DFT results

Within r2SCAN+rVV10, monolayer MoS2, after replacing 5.7 S per nm² by F (1.40 nm² cell) (remark: a rebuilt layer, which a real surface needn't reach; from a provisional projection) is found to have an initial-state average ICOHP of the back bonds to S left unbroken, for surface Mo that gains 1 added F neighbors of -3.46 eV and a final-state average ICOHP of the unbroken back bonds to S of surface Mo atoms having 1 added F neighbours of -3.46 eV.